First-principles data

formula	space group	theory	result
Ca2TeBr2	P-3m1, trigonal	r²SCAN+rVV10	volume 32.2 Å³ per atom
In2Au15Ba2	R-3m, rhombohedral	r²SCAN	field gradient Vzz (Ba) 6.14 ×10²¹ V/m²; field gradient's asymmetry (Ba) 0.00; quadrupole coupling size (Ba) 35.0 MHz; highest NQR line (Ba) 17.5 MHz; field gradient Vzz (In) -10.6 ×10²¹ V/m²; field gradient's asymmetry (In) 0.00
ZrAg3Cl2F6	C2/m, monoclinic	r²SCAN	site moments (Cl) 0.12 μB
AcCsO2	P63/mmc, hexagonal	r²SCAN	electron mass (in the ab plane) 0.54 m_e; electron mass (along c) 0.71 m_e